Calculated properties

CuPt-ordered Ga0.5Al0.5As / r2SCAN / formation energy: -0.54 eV/atom
CdGe0.375Si0.625P2 (I-42d), disordered solid solution / r2SCAN / formation energy: -0.24 eV/atom
KTlHgS2 (potassium thallium mercury sulfide) (P2/c) / r2SCAN+rVV10 / formation energy: -0.61 eV/atom
NiAs-type ScTe / r2SCAN+rVV10 / formation energy: -1.36 eV/atom
ZrSnSe2S2 (Pmn21) / r2SCAN+rVV10 / formation energy: -1.03 eV/atom
Gd3YO6 (gadolinium yttrium oxide) (R-3) / r2SCAN / formation energy: -3.74 eV/atom
TlP2 (thallium phosphide) (P21/c) / r2SCAN+rVV10 / formation energy: -0.05 eV/atom
dolomite-type SrSn(BO3)2 (R-3) / r2SCAN / formation energy: -2.62 eV/atom
Mn0.75Ti0.25B (Pnma), disordered solid solution / r2SCAN / formation energy: -0.53 eV/atom
Al3.75Ru0.25C3 (R-3m), disordered solid solution / r2SCAN / formation energy: -0.10 eV/atom
GaNbO4 (C2/m) / r2SCAN / formation energy: -2.57 eV/atom
MnTaTe4 (C2/m) / r2SCAN+rVV10 / formation energy: -0.38 eV/atom